Simulation summary

When sodium aluminum double tungstate (C2/c) is calculated with r2SCAN+U, the incompressibility is 43 GPa.
We ran r2SCAN on a (331)-oriented C15 YIr2 surface and found that its surface energy γ is 2.1 J m-2.
When BaGeSi3O9 (P-6c2) is calculated with G₀W₀@r2SCAN, the computed electronic energy gap E_g in the G0W0 approximation is 7.35 eV.
When GaSiSe (R-3m) is calculated with HSE06, the computed minimum direct band gap is 1.56 eV and the bandgap calculated with spin–orbit coupling (SOC) is 1.55 eV.
We ran r2SCAN on the (01-11) surface of Ru2IrO6 (P321) and found that its surface energy γ is 1.6 J m-2.
When ZrCoSi (Pnma) is calculated with r2SCAN+rVV10, the E_form is -0.8 eV/atom.
We ran r2SCAN on the (100) surface of ScTa4C4 (I4/m) and found that its surface energy γ is 2.5 J m-2.
When a (121)-oriented Sr3Mg2In9 surface (Immm) is calculated with r2SCAN, the surface energy γ is 0.7 J m-2.
When the (100) surface of AgAsS (Pnma) is calculated with r2SCAN+rVV10, the surface energy γ is 0.4 J m-2.
We ran TASK on Ac3AlSe6 (Cmc21) and found that its computed energy difference ΔE_g between the smallest direct and fundamental band gaps in TASK is 0.00 eV.
We ran r2SCAN+rVV10 on CdSnBi2 (I-42d) and found that its rigidity modulus is 14 GPa and its elastic modulus is 36 GPa.
We ran PBEsol on Co2NiGe2 (Pmma) and found that its E_form is -0.3 eV/atom.